Within r²SCAN, MgWAg2 (P4/nmm) is found to have a magnetic moment per atom of 0.0 Bohr magnetons per atom. Within r²SCAN, BaPbLa2Ni2Ru2O12 (R-3) (remark: the magnetic order is undecided) is found to have a magnetic moment per atom of 0.1 Bohr magnetons per atom. Hf(CO3)2 (P-3) was studied in r²SCAN+rVV10, where its magnetic moment per atom equals 0.0 Bohr magnetons per atom. Within r²SCAN+rVV10, MoS3 (P-1) (remark: the magnetic order is undecided) is found to have a magnetic moment per atom of 0.0 Bohr magnetons per atom. SrScIO6 (P312) was studied in r²SCAN, where its magnetic moment per atom equals 0.0 Bohr magnetons per atom. ScCrF5 (Imma) was studied in r²SCAN+U (remark: the magnetic order is undecided), where its magnetic moment per atom equals 0.6 Bohr magnetons per atom. Within r²SCAN+rVV10, AlMoO3(PO4) (R3) is found to have a magnetic moment per atom of 0.0 Bohr magnetons per atom. Within r²SCAN, Nb2Si (I4/mcm) is found to have a magnetic moment per atom of 0.0 Bohr magnetons per atom. Within r²SCAN+U, La2Ti2O3Te2 (I4/mmm) is found to have a magnetic moment per atom of 0.0 Bohr magnetons per atom. Ag3VO4 (R-3) was studied in r²SCAN, where its magnetic moment per atom equals 0.0 Bohr magnetons per atom. In2VAsSe6 (Imma) was studied in r²SCAN+rVV10 (remark: the magnetic order is undecided), where its magnetic moment per atom equals 0.2 Bohr magnetons per atom. ZrAs2O5 (P21/c) was studied in r²SCAN+rVV10, where its magnetic moment per atom equals 0.0 Bohr magnetons per atom. Within r²SCAN, W5Si3-type Cr5Si3 is found to have a magnetic moment per atom of 0.0 Bohr magnetons per atom. CoZn2In (Pnma) was studied in r²SCAN, where its magnetic moment per atom equals 0.0 Bohr magnetons per atom. Within r²SCAN, MnScO3 (R3m) (remark: the magnetic order is undecided) is found to have a magnetic moment per atom of 0.0 Bohr magnetons per atom. Within r²SCAN, gamma-CuBr (F-43m) is found to have a magnetic moment per atom of 0.0 Bohr magnetons per atom.